Simulation summary

Formula, Symmetry, Theory, Remark, me* [m_e]
Zn2SnSe2S2, P2, SOGGA11, -, 0.26
Cs2PdTe2, "Immm, No. 71", HISS, -, 0.60
BeCu2I4, I-42m, DFT-r2SCAN, -, 0.26
CaGaI3, "C2/m, No. 12", DFT (LDA), doubtful, 0.44